DFT (PBEsol) run on CaGa2GeO6 in No. 148 finished: frequency of the lowest Γ-point optical mode (negative values denote imaginary frequencies) = 155.8 cm⁻¹, average electronic part of the relative permittivity = 3.522, directionally averaged long-wavelength refractive index = 1.877, birefringence (ne − no) = -0.180
DFT-LDA run on Ag3In in No. 139, +1.6% uniaxial strain along [001] finished: average DOS within approximately ±0.2 eV of the Fermi level = 0.307 states/eV per atom, mean magnitude of the group velocity on the Fermi surface = 11.99 10⁵ m/s
DFT (r2SCAN) run on MgCdHgTe3 in No. 20 finished: effective mass of electrons = 0.10 mₑ
DFT (PBEsol) run on TiW2CrN4 in No. 187 (remark: doubtful) finished: DOS spin polarization near EF = 27.18 %, maximum local spin moment = 0.705 μB
optPBE-vdW run on Zr2NbPtS8 in Imm2 (remark: doubtful: it includes the strain energy of another functional's geometry) finished: enthalpy of formation = -1.10 eV per atom
DFT (PBEsol) run on Pb6SiGeO2 in No. 123, on the lattice of Ca6SiGeO2 finished: average DOS within approximately ±0.2 eV of the Fermi level = 0.177 states/eV per atom
DFT-LDA run on Sn4SSe6Te in No. 156 finished: average DOS within approximately ±0.4 eV of the Fermi level = 0.170 states/eV per atom
DFT (r2SCAN) run on YLuPt2In4 in No. 38 finished: enthalpy of formation = -0.86 eV per atom
DFT (r2SCAN) run on chalcopyrite MgSiAs2 in No. 122, -4.5% biaxial strain in the (100) plane, other dimensions held finished: median optical transition energy E_med = 4.829 eV, E_strained − E_unstrained = 47.90 meV/atom, average in-plane stress (tensile positive) = -7.973 GPa
DFT (r2SCAN) run on BiSbO4 in Cmmm finished: enthalpy of formation = -1.41 eV per atom
DFT-LDA run on WTiIr2O8 in No. 35, -1% biaxial strain in the (100) plane finished: average volume per atom = 10.4 Å³ per atom
mBEEF run on GdH3 in P63/mmc, +1% biaxial strain in the (0001) plane finished: net spin moment = 1.75 μB per atom
r2SCAN+D4 run on C22H18B2 in P21/c, at 8 GPa finished: effective mass of electrons = 1.25 mₑ
DFT (PBEsol) run on Ru2NiAl in No. 225 finished: incompressibility = 247 GPa
revTPSS run on MgCoIrSn in No. 216 finished: average DOS within approximately ±0.2 eV of the Fermi level = 0.425 states/eV per atom, mean magnitude of the group velocity on the Fermi surface = 5.143 10⁵ m/s, DOS spin polarization near EF = 42.67 %, maximum local spin moment = 0.670 μB
r2SCAN+D3(BJ) run on GeTiSe3 in R-3, at 3 GPa finished: net spin moment = 0.07 μB per atom
HSE06+D3 run on CS2 in R-3c, at 1 GPa finished: calculated bandgap = 3.78 eV
hybrid DFT (HSE06) run on BaSrTiRuO6 in No. 216, +3% uniaxial strain along [111] finished: calculated bandgap = 0.00 eV
DFT (PBEsol) run on rhombohedral BiFeO3 in No. 161, +3.6% shear strain between [1-100] and [11-20] (remark: doubtful) finished: hole effective mass (harmonic mean over directions) = 2.552 mₑ
MACE-MPA-0 (machine-learned potential) run on RbCuCoTe2 in I-4m2 finished: enthalpy of formation = -0.33 eV per atom
DFT (r2SCAN) run on Cs2KHfOF5 in No. 107 finished: incompressibility = 38 GPa
DFT (PBEsol) run on Fe9CoPt2 in No. 12, +4.5% biaxial strain in the (001) plane, other dimensions held finished: average distance from each atom to its closest neighbor = 2.502 angstrom, minimum first-shell distance around Fe = 2.451 angstrom, first-shell Fe bond distance (max.) = 3.112 angstrom
DFT (r2SCAN) run on Pb4GeSe3Te2 in R-3m, on the lattice of Pb4SnSe3Te2 finished: calculated direct gap Eg,dir = 0.650 eV
PET-OMat-S (machine-learned potential) run on Rh7Pt in Fmm2 finished: incompressibility = 253 GPa